Computed values

1. PdTe2/WSSe monolayer (Se side down) junction: r²SCAN+rVV10 with HSE06 band edges (remark: this method failed a lab check: a barrier's change between two contacts, against spectra) electron barrier 1.37 eV, hole barrier 0.565 eV
2. RuAl(111) [Pm-3m] on top of YNbO4(22-1) [C2/c]: r²SCAN+rVV10 with HSE06 band edges (remark: this method failed a lab check: a barrier's change between two metals on one substrate) electron barrier 1.69 eV, hole barrier 3.49 eV